{"formula": "gas-phase dissociative ionization e⁻ + TaEt → Ta + C2H5⁺ + 2 e⁻", "xc": "ωB97M-V//ωB97X-D3(BJ)", "remark": "not checked against measurements; an atom's spin-orbit lowering may be too small", "0 K thermochemical limit for the reaction [eV]": 10.25}
{"formula": "appearance of O⁺ from gaseous WO(OH)2 under electron impact (co-products: W(OH)2 + 2 e⁻)", "xc": "ωB97M-V//ωB97X-D3(BJ)", "remark": "not checked against measurements; a ground state's spin is unsure", "0 K thermochemical limit for the reaction [eV]": 21.14}